Calculated properties

Within PET-OMAD-S (machine-learned potential), a neutral Pd vacancy in ScHfPtPd (F-43m) (32-atom cell, from the pure elements) is found to have a formation enthalpy of 1.8 eV.
A neutral missing sulfur atom (VS) (site 1 of 4) in monoclinic ordered Cd0.25Zn0.75S (#8) (32-atom supercell, referenced to the pure elements) was studied in hybrid DFT (HSE06), where its formation enthalpy equals 3.4 eV.
Within PET-OMat-S (machine-learned potential), a neutral missing carbon atom (VC) in rhombohedral C2CuNZr4 (#166) (32-atom supercell, referenced to the pure elements) (remark: doubtful: the cells may differ in a second way, such as a distortion that only some of them made, so their differences needn't come from the stated change) is found to have a formation enthalpy of 2.3 eV.
Within PET-MAD-S 1.6 (machine-learned potential), a neutral Hf vacancy in HfZrAu2Ge4 (P4mm) (32-atom cell, from the pure elements) is found to have a formation enthalpy of 2.8 eV.
Within MACE-MPA-0 (machine-learned potential), a neutral native zinc interstitial (Zn(i)) in tetragonal NiY2Zn7 (#115) (30-atom supercell, referenced to the pure elements) is found to have a formation enthalpy of 0.2 eV.
Within optPBE-vdW, a neutral tin-on-silicon antisite defect (SnSi) (site 3 of 3) in orthorhombic ordered Sn0.25Si0.25Ge0.5 (#25) (32-atom supercell, referenced to the pure elements) (remark: doubtful: it includes the strain energy of another functional's geometry) is found to have a formation enthalpy of 0.1 eV.
Within rVV10, a neutral Se-on-Nb antisite in NbNi2Te2Se (P-1) (36-atom cell, from the pure elements) is found to have a formation enthalpy of 2.8 eV.
A neutral aluminum-on-gallium antisite defect (AlGa) (site 2 of 3) in orthorhombic AlGa2Sb3 (#25) (24-atom supercell, referenced to the pure elements) was studied in SevenNet-l3i5+D3(BJ) (machine-learned potential), where its formation enthalpy equals 0.0 eV.